1. Au2PdCuIn2 (P-4m2): DFT (r2SCAN) cell volume per atom 20.0 Å3/atom
2. Cs2HOCl (P2_1/m): DFT (r2SCAN) first-shell ⟨d⟩ at the Cs site 3.119 Å
3. Sr3AsSb (Pmmn): DFT (r2SCAN) electron band mass 0.51 mₑ
4. Sn3Se4Te2 (P-3m1), -0.8% uniaxial deformation along [11-20]: HSE06+D3(BJ) calculated VBM–CBM gap 0.00 eV
5. Ti3NbSi2 (Cmmm): SCAN (remark: doubtful: it includes the strain energy of another functional's geometry) formation energy per atom -0.56 eV per atom
6. CaSrBa2S4 (P2/m): hybrid DFT (HSE06) calculated minimum direct band gap 3.162 eV
7. Nb2MgO5 (Cmcm), same cell size and shape as MgTi2O5: PBEsol+DMFT calculated VBM–CBM gap 0.00 eV
8. Fr2CsHF2 (C2/m): DFT (r2SCAN) cell volume per atom 30.1 Å3/atom
9. Ag2LiSbS4 (I-4): SOGGA11 cell volume per atom 25.7 Å3/atom
10. AuK3I2 (I4/mmm): DFT (LDA) shear modulus (VRH average) 6.93 GPa, Hill Young's modulus E_H 18.19 GPa, c11 25.49 GPa, c12 19.36 GPa, c13 3.61 GPa
11. GeSi2C2Sn (P3m1): DFT-PBEsol N(E) within ~0.2 eV of E_F 0.169 states/eV per atom
12. Be3Zn2Se5 (R3m): DFT-PBEsol formation energy per atom -0.71 eV per atom
13. PbGe8Si3 (P3m1), external pressure of 1 GPa: PET-OMAD-S (machine-learned potential) min. optical phonon freq. at Γ (imag. as negative) 26.05 cm^-1
14. AuLa2LiO2Se2 (P-4m2): WC electron band mass 0.23 mₑ
15. Sn2SrCs2SeS3 (Cm): DFT (LDA) (remark: doubtful: it includes the strain energy of another functional's geometry) formation energy per atom -1.18 eV per atom
16. Ga3CdCa (I-4m2): BEEF-vdW calculated VBM–CBM gap 0.00 eV
17. NiSnSb (F-43m): DFT (LDA) formation energy per atom -0.01 eV per atom
18. Al5Hf (Cmmm), +2% uniaxial deformation along [001]: hybrid DFT (HSE06) cell volume per atom 17.0 Å3/atom
19. Mg5SrP4 (P-3m1): DFT (r2SCAN) unit-cell parameter a 4.216 Å, lattice parameter c 13.78 Å, crystal density 2.606 g cm⁻³, mean distance to the closest neighbouring atom 2.641 Å
20. AlInGe2 (P4/mmm), same cell size and shape as InAlSn2: DFT (r2SCAN) calculated VBM–CBM gap 0.00 eV
21. HgCdMg2Se4 (Pm), (100) plane strained biaxially by +1.5%, remaining dimensions unchanged: DFT-PBEsol strain energy 2.738 meV atom⁻¹, average in-plane normal stress (+ tensile, − compressive) 1.011 GPa
22. LaAgCdAs2 (P3m1): PET-OMAD-S (machine-learned potential) formation energy per atom -0.69 eV per atom
23. Nb5Mo3 (P4/mmm), at 4.5 GPa: HSE12s calculated VBM–CBM gap 0.00 eV
24. Cu3Sc3SiGe2 (P-62m): DFT-PBEsol c33 215.8 GPa, c44 99.16 GPa, Poisson's ratio (Hill) 0.227, polycrystalline longitudinal elastic wave velocity v_l 6.178 km/s, shear sound speed (polycrystalline) 3.671 km/s, Debye temperature Θ_D from the average sound velocity 485.8 K
25. Ga2In2Mg4SrBa (Amm2): r²SCAN+SOC N(E) within ~0.4 eV of E_F 0.485 states/eV per atom, excess enthalpy over a mechanical mixture of I4mm BaMg2InGa and I4mm SrMg2InGa 3.230 meV atom⁻¹
26. MnFe2Al2In (I4/mmm): HSE12 (remark: doubtful: the cell isn't fully relaxed) calculated VBM–CBM gap 0.00 eV
27. titanium ditelluride (Pbcn): DFT (LDA) N(E) within ~0.4 eV of E_F 0.607 states/eV per atom, highest phonon frequency at q = 0 for the cell used in the calculation 289.7 cm^-1
28. Al2Ag2La (I4/mmm), +3% uniaxial deformation along [110]: DFT-PBEsol min. optical phonon freq. at Γ (imag. as negative) 44.68 cm^-1
29. GaZr5 (Cmmm): DFT-PBEsol (remark: doubtful: the average over energy may be far from the value at the Fermi level itself, and can even change the other way) N(E) within ~0.2 eV of E_F 1.074 states/eV per atom
30. LiNbO3-type ZnGeO3 (R3c), +3.6% shear strain between [1-100] and [11-20]: HSE12s calculated minimum direct band gap 4.121 eV
31. SnLa2BaO6 (R3), +1.5% uniaxial deformation along [0001]: hybrid DFT (HSE06) calculated VBM–CBM gap 4.74 eV
32. Au2RbKCs2P2 (Pm): DFT-PBEsol (remark: doubtful) static k value 14.1